First-principles data

| compound | space group | case | functional | substitutional energy [eV] |
|---|---|---|---|---|
| Hg$_3$Se$_2$Cl$_2$ | I2$_1$3 | substitutional Bi impurity at the Se site (BiSe), 1 in every 8 substituted | SevenNet-0 (machine-learned potential) | 0.3 |